* H2 adsorbed on Si-terminated TaSi2(10-12) precovered with 15.7 H per nm², 1.53 nm² cell: rev-vdW-DF2 (remark: this method missed its lab check on clean surfaces; the surface itself rearranges; the layer rearranges into a lower form than its reference; the search may have missed a lower arrangement of the layer) surface binding energy of the adsorbate, Eb (negative if bound) -0.06 eV, change in adsorbate binding energy from the clean surface (positive = weakened, negative = strengthened) -0.01 eV
* Ti(CH3)Cl3 adsorbed on the I-precovered Si-terminated C54-TiSi2(111) surface (5.9 I/nm²), periodic surface cell of 1.36 square nanometres: rev-vdW-DF2 (remark: an adsorbed state may be short-lived; the layer has a lower arrangement that the search missed) adsorbate net charge from Bader charge analysis -0.05 e, change in surface work function after adsorption 0.20 eV, upper end of the adsorbate's harmonic vibrational spectrum 3005 cm-1
* ZrO2(-111) (monoclinic, hydroxylated, bridging OH at 4.5 nm⁻²), C atom (in C9H17N2O3Zr; bonded to 2 H, N and O) of the adsorbed product of the step O-Zr(C5H5)(NMe2)2* + O3 → O-Zr(C5H5)(NMe2)(NMeCH2-OOOH)* (earlier: ZrCp(NMe2)3 binds at O-H and loses NMe2 as HNMe2), coverage 0.75 × 10¹⁴ cm⁻²: r2SCAN on r2SCAN+rVV10 geometries (remark: the product may have lower forms) ground-state q_Bader(C) 0.72 e, Q_Bader of C (final state, incl. core-hole charge) -0.31 e, Bader electron gain ΔN of the adsorbate in response to core ionization (overestimates the transferred charge) 0.20
* oxygen vacancy near the a-HfO2/a-SiO2 interface, 2.7 angstroms inside the HfO2 (amorphous) from interface 1: TASK (remark: one site in one model; includes a wider rearrangement of the stack; a lower structure may be missing; the same calculation in HSE06 missed its lab check) (+2/+1) charge transition level above the VBM of amorphous HfO2 3.67 eV
* Al3Ti (I4/mmm), unsupported (101) film with a thickness of 2.88 nm, made, D0_22, 33-layer slab, both surfaces Al-terminated, cleavage plane 0.87 Å above the next Al plane, T = 300 K, transport along [1-1-1]: RPBE on rescaled r2SCAN geometries (remark: not checked against measurements) width-normalized ballistic conductance at ΔEF = -0.2 eV 19.2 G₀/nm, width-normalized ballistic conductance at ΔEF = -0.1 eV 17.3 G₀/nm, width-normalized ballistic conductance at ΔEF = +0.1 eV 13.5 G₀/nm, width-normalized ballistic conductance at ΔEF = +0.2 eV 11.1 G₀/nm
* indium zinc oxide (amorphous, 1 In per 3 Zn), Zn atom (bonded to 4 O; 3.73 Å from the defect) at interstitial H (charge -1; as H on metal; nearest metals Zn at 1.6 Å, Zn at 1.7 Å, In at 3.0 Å, Zn at 3.0 Å and In at 3.1 Å): HSE06 on r2SCAN geometries (remark: such values missed their lab check; a learned potential made the glass; the structure isn't a minimum in HSE06; usually not the lowest form at this charge) ⁶⁷Zn quadrupole coupling constant (C_Q) 23.1 MHz
* amorphous InGaZnO4 with 6.9 OH/nm², band of the C-C stretch of CH3 bonded to C (mixed with the O-C stretch of CH bonded to two C and O; the lower in wavenumber of 2 such; one mode per cell) at the reacting site after the step O-AlMe(OiPr)* + H2O → O-Al(OH)(OiPr)* + CH4 (earlier: AlMe2(OiPr) monomer binds at O-H and loses Me as CH4), slab model with a cell area of 1.2 nm²: r2SCAN+rVV10 (remark: such values missed their lab check in r2SCAN+rVV10; one small patch, and a learned potential made the glass; the product may have lower forms) harmonic vibrational wavenumber ν̃ 841 cm-1, harmonic wavenumber after deuteration (H → D) 730 cm-1
* MoI4* → MoI3* + I* on Mo(110) precovered with 23.2 B/nm², periodic surface cell of 1.12 square nanometres: harmonic transition-state theory on rev-vdW-DF2 (remark: this method missed its lab check on clean surfaces' barriers; the saddle is mainly another motion than the bond's breaking; may be too fast, as any rise to the separated fragments isn't counted) log10 of the rate constant of the forward reaction in s⁻¹ at 200 °C 11.5, log10 of the rate constant of the forward reaction in s⁻¹ at 300 °C 11.6, log10 of the rate constant of the forward reaction in s⁻¹ at 400 °C 11.7, log10 of the fraction of gas-phase collisions with the surface that lead to reaction at 300 °C 0.0
* pseudomorphic Al0.25Ga0.75N on GaN(0001), N atom (bonded to 4 Ga at 1.88 to 1.98 Å; 3.2 Å from the defect's centre; 1.6 Å into the GaN from the interface at the Ga face (0001) of GaN) at an N vacancy with added F (charge +2; 1.6 Å into the GaN from the interface at the Ga face (0001) of GaN) in a stack: PBEsol ΔSCF on HSE06 geometries (remark: atoms' shifts narrowly missed their lab check; one small model of the interface; the alloy is an ordered stand-in) N 1s XPS chemical shift relative to the average binding energy inside defect-free GaN 0.87 eV, N 1s initial-state shift with respect to the average binding energy in the interior of the GaN without the defect 0.89 eV, N 1s final-state shift vs. the average peak position in the interior of the pristine GaN -0.02 eV
* otherwise saturated Cl/Si(001)-(2×1) surface, reaction Si3H8(g) → Si3H7* + H* (dissociative adsorption) at the two atoms of one dimer (bare Si and bare Si), computational cell spanning 2.36 nm^2: r2SCAN+rVV10 (remark: its k-points omit Γ, so the gap may be too wide) slab HOMO energy vs. vacuum before reaction -6.06 eV, slab LUMO energy relative to vacuum before the reaction step -4.90 eV
* trimethylsilylated α-cristobalite SiO2(101) (2.4 OSiMe3/nm², 2.4 OH/nm²), Ti atom (bonded to 4 F, and to O of the surface) of intact adsorbed TiF4, coverage 0.61 × 10¹⁴ cm⁻²: PBEsol ΔSCF on r2SCAN+rVV10 geometries (remark: its lab check passed, but had no case like this; one of several forms of this termination; its calibration, in a metal, may not carry over; less sure, as electrons probably drifted into a level that the hole pulls down; functionals disagree widely; less sure for a transition metal in a compound) Ti 2p3/2 binding energy (referenced to the vacuum level of the adsorbate-free surface, calibrated to one measured line) 464.18 eV
* ordered Ga0.75Al0.25P (P-43m), barium dopant on a gallium site (BaGa), atomically ordered alloy: DFT-r2SCAN Ba–P nearest-neighbour bond length for charge +1 2.78 Å, magnitude of the Ba displacement from its lattice site for defect charge +1 0.90 Å, Ba–P nearest-neighbour bond length for charge 0 2.85 Å, magnitude of the Ba displacement from its lattice site for defect charge 0 0.79 Å, Ba–P nearest-neighbour bond length for charge -1 2.89 Å, magnitude of the Ba displacement from its lattice site for defect charge -1 0.53 Å
* reaction Ni(EtCp)2* → Ni(cyclo[C(CHCH3)CHCHCHCH])(EtCp)* + H* on Al-terminated NiAl(100): harmonic transition-state theory on RPBE//rev-vdW-DF2 log10 of the rate constant of the forward reaction in s⁻¹ at 200 °C 4.3, log10 of the rate constant of the forward reaction in s⁻¹ at 300 °C 5.9, log10 of the rate constant of the forward reaction in s⁻¹ at 400 °C 7.1, log10 of the fraction of gas-phase collisions with the surface that lead to reaction at 300 °C -8.5
* indium gallium oxide (amorphous, 1 In per 1 Ga), O atom (neighbours In at 2.03 Å (which has 5 O), In at 2.04 Å (6 O), In at 2.10 Å (6 O)), defect-free quenched configuration #7, spectral broadening 1 eV, measured ZnO peak used as the energy calibration standard: r2SCAN with a full core hole (remark: such values missed their lab check; a learned potential made the glass) oxygen K-edge XAS onset (0.25 Mb cross-section threshold) 531.70 eV, O K-edge absorption centroid position in the 528–548 eV window 538.57 eV, O K-edge XANES peak energy (peak 1 of 2) 533.5 eV, photon energy of O K-edge absorption peak 2 of 2 539.2 eV
* MeOH adsorbed on hydroxylated MgO(111), with 13.1 bridging OH per nm², coverage 1.09 per nm², intact: r2SCAN+rVV10 (remark: not checked against measurements) adsorption energy, negative when adsorption is favourable -0.59 eV
* Hf(cyclo[CCHCHCHCH])(NH)Cl adsorbed on Hf/N-terminated HfN(100): r2SCAN+rVV10//rev-vdW-DF2 (remark: the same calculation in rev-vdW-DF2 missed its lab check) formation energy referenced to solid Hf and gas-phase CH4, HCl, NH3 and H2 0.28 eV
* Re (P63/mmc), Bi dissolved: optB86b-vdW on r2SCAN geometries (remark: the same calculation in r2SCAN missed its lab check on differences between solutes) activation energy for vacancy-mediated diffusion at equilibrium, referenced to the most stable site 4.53 eV
* SiH3CH3(ads) → CH3(ads) + SiH3(ads) on Si-terminated MoSi2(112) (tetragonal phase) precovered with 4.0×10¹⁴ N(CH3)2 per cm², periodic surface cell of 1.24 square nanometres: r2SCAN+rVV10//rev-vdW-DF2 (remark: not checked against measurements; an adsorbed state may be short-lived) reaction energy for separately adsorbed reactants and products -0.30 eV
* SiC (F-43m), W on Si's site at the C core of the Lomer edge dislocation, Burgers vector 1/2⟨110⟩, line along ⟨110⟩, glide plane (001), core structure: 5/7 ring, one defect per 12.3 Å of line: DFT-r2SCAN (remark: this method missed its lab check in Si; may be much too strong, as the cell's other dislocations add to the shear; the crystal between the cell's cores is strongly sheared) binding energy to the dislocation in charge state +1 (positive = attractive) 1.13 eV, binding energy to the dislocation in charge state +2 (positive = attractive) 0.81 eV, binding energy to the dislocation in charge state 0 (positive = attractive) 1.69 eV
* baddeleyite-type HfO2, complex of a titanium dopant on a hafnium site and a zirconium dopant on a hafnium site (TiHf–ZrHf), charge -2, spin 1, about C1 symmetry, nucleus: Ti with 7 O at 2.14 to 2.34 Å, part of the defect and with the most spin: DFT-HSE06 (remark: transition-metal guests' couplings missed their lab check; much of the isotropic part may be the PAW potential's error; the orbital term is left out, and may be large) ⁴⁷Ti Fermi contact term a_iso 40.5 MHz
* aqueous HF + H3O⁺ etch step on an oxidized Hf nitride surface (cluster HfF3-NHHf(OH)3, Hf-N bond broken), 3 additional explicit water molecules, 1 M preassociated etchant, incoming ligand binds to the metal first: ωB97M-V/SMD//B3LYP-D4 (remark: this method missed its lab check; includes the metal's uptake of water; the metal may hold too few waters; forms with a further bridge, which can be much lower, were left out) electronic energy of the reactant complex relative to the isolated reactants -320.2 kJ mol⁻¹, relative electronic energy of TS1 (Hf–F bond forming, separated reactants = 0) -304.2 kJ mol⁻¹, electronic energy of the intermediate (bond intact, new non-water ligand on the metal) relative to separated reactants -363.3 kJ mol⁻¹, electronic energy of the hafnium–nitrogen bond cleavage transition state (TS2) referenced to the infinitely separated reactants -303.1 kJ mol⁻¹, ΔEel(separated reactants → product complex) -432.0 kJ mol⁻¹
* borosilicate glass with four B to 15 Si (modelled as Si30B8O72), reaction B-O + H2 → B-H + H-O of one molecule with one B-O bond, at one 1.37 Å bond picked as typical, with the attacked B bonded to 3 O, and the leaving O to 1 B and 1 Si at an angle of 118° to the bond: r2SCAN+rVV10 (remark: this method missed its lab check on reaction energies; the glass is a bond-switching model; the attacked bond doesn't fully break) E(product) − E(empty glass) − E(free molecule) 0.98 eV
* BN (F-43m), complex of a carbon dopant on a nitrogen site and a nitrogen vacancy defect (CN–VN), charge -1, spin 1/2, about Cs symmetry, nucleus: B with 4 N at 1.54 to 1.57 Å, 5.16 Å from the atom with the most spin, mean of 2 alike: r2SCAN on HSE06 geometries (remark: in a test radical the isotropic part was over 25% off the all-electron value) isotropic ¹¹B hyperfine coupling constant 9.31 MHz, A_dip(¹¹B) (A∥ = A_iso + 2A_dip) 1.13 MHz
* ordered Mg0.125Zn0.875Se (F-43m), tin dopant on a zinc site (SnZn), atomically ordered alloy, substitution at the 4b Wyckoff site, 4 neighbouring Se atoms, average site–Se distance 2.47 Å: r2SCAN with HSE06 band edges (remark: the host's gap may be too narrow) trap level Et − Ev (+2/+1) 1.09 eV, trap depth Ec − Et (+2/+1) 1.40 eV, trap level Et − Ev (+1/0) 1.52 eV, trap depth Ec − Et (+1/0) 0.98 eV